We ran optB88-vdW//rev-vdW-DF2 on MoBr on Si-terminated hexagonal MoSi₂(10-11) (remark: the same calculation in rev-vdW-DF2 missed its lab check) and found that its formation energy relative to Mo(s), HBr(g) and H₂(g) is -1.21 eV.
We ran harmonic transition-state theory on rev-vdW-DF2 on the fragmentation of surface-bound Mo(C₆H₆)₂ into surface-bound Mo(C₆H₆) and C₆H₆ on the (001) face of beta-Mo₂N terminated by molybdenum and nitrogen (remark: this method missed its lab check on barriers; the path may rise further; a lower path, on which other bonds change too, may exist; only an estimate, as no saddle converged) and found that its 300 °C reverse rate constant per site at unit coverages, log10(k/s⁻¹) is -21.4 and its log₁₀ of the surface reaction probability per collision from the gas phase at 300 °C is -0.2.
We ran r2SCAN+rVV10 on the etch step (*Ge)(*GeH)GeBr2 + Br(g) → (*GeH)GeBr3 + *Ge• (Br• breaking the Ge-Ge back bond; once the site has reacted with 1 HBr) on (110) surface of germanium with one H atop every top-layer Ge atom (surface unit cell of 1.36 nm²) (remark: not checked against measurements; without the halogen atom's spin-orbit coupling) and found that its energy of the product relative to the separated reactants is -2.41 eV.
We ran r2SCAN+rVV10 on a C atom (bonded to 2 H and 2 C; 2.9 Å above the adsorbate-free surface's top heavy atom) of intact adsorbed Ru(EtCp)2 on clean, distorted cubic TaN(100) surface (adsorbed at an areal density of 0.65/nm²) (remark: the thin slab distorts; the surface is metastable, as it has a lower form; a lower magnetic state wasn't used; partly dissociated, with a bond stretched by over 18%; a bond of the surface opens) and found that its bonded C–H distance is 1.10 Å, its min. C-C bond distance is 1.49 Å and its longest C–C bond length is 1.53 Å.
We ran r2SCAN ΔSCF on r2SCAN+rVV10 geometries on an O atom (in C3CoNO4; bonded to C; O-C 1.13 Å) of reacted Co(CO)3(NO) (split into C2CoNO3 (on Ir) and CO (on Ir and O)) on Ir(111), with a quarter layer of O in fcc hollows (2×2) (coverage 0.98 per nm²) (remark: its lab check passed, but had no case like this; other products may be lower; a charge-transfer final state, so the main line may lie higher) and found that its O 1s core-level binding energy (CLBE, Fermi-level reference, aligned to one measured peak) is 532.84 eV.
When a Nb-on-Sb substitution in orthorhombic antimony(III) selenide (Wyckoff position 4c, coordinated by 6 Se at an average distance of 2.95 Å) is calculated with r2SCAN+rVV10 (remark: this charge state isn't settled), the nearest-neighbour distance dNN of Nb (neighbour: Se), charge -2 is 2.62 Å, the Nb off-site displacement, q = -2 is 0.13 Å, the nearest-neighbour distance dNN of Nb (neighbour: Se), charge -4 is 2.74 Å and the Nb off-site displacement, q = -4 is 0.63 Å.
When interstitial Sb diffusion in cubic hafnium monocarbide (Fm-3m) is calculated with PBEsol on r2SCAN geometries (remark: not checked against measurements), the migration energy for three-dimensional diffusion is 4.46 eV, the highest saddle-point energy along the Sb diffusion path relative to bulk Sb is 14.14 eV, the E_int − E_min, with E_int for the true interstitial and E_min for the lowest-energy form, on a host site is 3.01 eV and the migration barrier for purely interstitial diffusion, without occupying a host lattice site is 1.45 eV.
When a vacancy–F defect pair (V_La–F_O) in A-lanthanum(III) oxide (charge -3, spin 1/2, on the O site with 4 La at a mean 2.39 Å, about Cs symmetry, nucleus: La with 7 O at 2.31 to 2.72 Å, 3.96 Å from the atom with the most spin, mean of 2 alike) is calculated with r2SCAN on HSE06 geometries, the integrated spin magnetization in the atom's Voronoi volume is 0.006 electrons.
When F on N's site next to Sc on Ga's site in wurtzite GaN (P63mc) (net spin 0 μB at charge +2 and 1 μB at charge +1) is calculated with r²SCAN (remark: one charge is never the lowest (negative U); one vibration describes it poorly; from an extrapolated curve; such values missed their lab check), the S (q = +1, from the q = +2 geometry) is 37.
We ran r2SCAN with half a core hole on an O atom (neighbours Zn at 1.99 Å (which has 4 O), In at 2.14 Å (6 O), In at 2.23 Å (6 O), In at 2.25 Å (5 O)) in amorphous multicomponent oxide with In, Ga and Zn cations in a mole ratio of 3:1:2 (pristine structure from quench run 5, 1 eV line broadening, absolute energy scale set by the measured peak of ZnO) (remark: such values missed their lab check; a learned potential made the glass) and found that its O K-edge onset energy (σ = 0.25 Mb) is 531.42 eV, its centroid energy of the O K-edge absorption spectrum between 528 and 548 eV is 538.64 eV, its O K-edge XANES peak energy (peak 1 of 3) is 533.3 eV, its energy of the 2nd of 3 peaks in the O K-edge XANES is 538.6 eV and its position of the 3rd of 3 oxygen K-edge X-ray absorption peaks is 546.2 eV.
When Rh on Ga's site in GaAlSb2 (P-4m2) (an ordered alloy) is calculated with HSE (remark: spin-orbit coupling matters here, and is left out; less sure for a partly filled d or f shell; a lower state may be missing), the donor level (+1/0) above Ev is 0.22 eV, the donor level (+1/0) below Ec is 0.88 eV, the acceptor level (0/-1) above Ev is 0.56 eV and the acceptor level (0/-1) below Ec is 0.53 eV.
When OH⁻/N(CH₃)₄⁺ attack on the Si–O bond of Si(NH₂)(OH)₂–OSiH₃ (SiON cluster model) in water (reactants plus 3 explicit H2O, preformed etchant complex conc. 1 M, associative mechanism) is calculated with ωB97M-V/SMD//B3LYP-D4 (remark: this method missed its lab check), the ΔE(IM3, adduct) relative to separated reactants is -98.6 kJ mol⁻¹, the electronic energy of TS4 (Si–O bond cleavage) relative to the separated reactants is -46.5 kJ mol⁻¹ and the electronic energy change from the isolated reactants to the product complex is -92.0 kJ mol⁻¹.